Calculated properties

Calculations on AlI_ads + H_ads → Al_ads + HI_ads on the (321) surface of molybdenum with harmonic transition-state theory on RPBE//rev-vdW-DF2 (remark: no saddle, and the path may rise further) yield a log10 of the forward rate constant in s⁻¹ (200 °C, per site at unit coverages) of -9.6, a log10 of the forward rate constant in s⁻¹ (300 °C, per site at unit coverages) of -5.5 and a log10 of the forward rate constant in s⁻¹ (400 °C, per site at unit coverages) of -2.6. Calculations on the decomposition of surface-bound CH3C(CH3)O to surface-bound CH3C(CH2)O and hydrogen adatom on Ru(0001) with harmonic transition-state theory on optB88-vdW//rev-vdW-DF2 (remark: the same calculation in rev-vdW-DF2 missed its lab check on barriers) yield a log10 of the forward rate constant in s⁻¹ (200 °C) of 9.6, a log10 of the forward rate constant in s⁻¹ (300 °C) of 10.2, a log10 of the forward rate constant in s⁻¹ (400 °C) of 10.6, a log10 of the backward rate constant in s⁻¹ (300 °C, per site at unit coverages) of 5.2 and a log10 of the reaction probability per collision from the gas (300 °C) of 0.0.